one Ir atom on free-standing pristine monolayer 1H-WSe2, at 6% biaxial tension
functional: RPBE on r2SCAN+rVV10 geometries
remark: not checked against measurements; a trap on the path costs more to leave
barrier to pass through the sheet from where it lands: 0.81 eV

single Ir atom on free-standing ML 1H-MoSe$_2$ with a pair of nearest-neighbour vacant Se columns
functional: RPBE on r2SCAN+rVV10 geometries
remark: not checked against measurements; leaving the opening costs more
barrier to pass through the sheet from where it lands: 0.56 eV

one K atom on free-standing pristine monolayer 1H-WS2
functional: rev-vdW-DF2 on r2SCAN+rVV10 geometries
remark: not checked against measurements
barrier to pass through the sheet from where it lands: 11.32 eV

lone Ga adatom on a suspended h-BN sheet, one layer thick, with a tetravacancy of one N and its three neighbours, its 6 edge atoms each saturated with one H
functional: r2SCAN+rVV10
remark: not checked against measurements
barrier to pass through the sheet from where it lands: 1.01 eV

Ti adatom on a free-standing 1H-MoTe$_2$ monolayer with a V_Te2 column vacancy (top and bottom Te of the same column missing)
functional: rev-vdW-DF2 on r2SCAN+rVV10 geometries
remark: not checked against measurements; assumes that the spin changes freely; leaving the opening costs more
barrier to pass through the sheet from where it lands: 1.03 eV

one Na atom on free-standing graphene with a single C vacancy, at 2% biaxial tension
functional: RPBE on r2SCAN+rVV10 geometries
remark: not checked against measurements; the saddle is unconfirmed; assumes that the spin changes freely
barrier to pass through the sheet from where it lands: 5.00 eV

one Cr adatom on unsupported graphene with a double vacancy whose 4 dangling bonds are each capped by one H
functional: HSE06+rVV10 on r2SCAN+rVV10 geometries
remark: not checked against measurements; assumes that the spin changes freely
barrier to pass through the sheet from where it lands: 0.70 eV

single C atom on a freestanding h-BN monolayer with one B vacancy
functional: RPBE-D3(0) on r2SCAN+rVV10 geometries
remark: r2SCAN+rVV10 missed the one such barrier measured; only between two bound sites, not for getting free; partly strain, at r2SCAN+rVV10's lattice constant
barrier to pass through the sheet from where it lands: 0.03 eV

free-standing monolayer 1H-MoS$_2$ with one Nb_Mo substitutional defect and one adsorbed Fe atom
functional: HSE06+rVV10 on r2SCAN+rVV10 geometries
remark: not checked against measurements; the path crosses beside the opening
barrier to pass through the sheet from where it lands: 3.08 eV

Sb adatom on a free-standing 1H-MoS$_2$ monolayer with a V_S2 column vacancy (top and bottom S of the same column missing)
functional: HSE06+rVV10 on r2SCAN+rVV10 geometries
remark: not checked against measurements
barrier to pass through the sheet from where it lands: 2.93 eV

single Pt atom on freestanding pristine monolayer 1T-TiS$_2$
functional: r2SCAN+rVV10
remark: not checked against measurements
barrier to pass through the sheet from where it lands: 1.93 eV

single Rh atom on unsupported 1H-phase MoTe$_2$ monolayer with one Mo atom removed
functional: HSE06+rVV10 on r2SCAN+rVV10 geometries
remark: not checked against measurements; a trap on the path costs more to leave; leaving the opening costs more
barrier to pass through the sheet from where it lands: 0.73 eV